Computed values

We ran r2SCAN+rVV10 on the band of the bend of OH bonded to Si and Y (one mode per cell) at the reacting site after the step Y-O-H* + HfCl4 → Y-O-HfCl3* + HCl (earlier: YCp3 binds at O-H and loses Cp as CpH, then H2O replaces the grafted group's Cp with OH, releasing CpH (twice)) on hydroxylated (101) face of α-cristobalite SiO$_2$ with 4.9 OH nm⁻² present as single silanols (1.6 nm² supercell) (remark: such values missed their lab check in r2SCAN+rVV10; one OH had gained or lost an atom beforehand, which the equation doesn't show; the product may have lower forms) and found that its vibrational frequency in the harmonic approximation is 976 cm-1.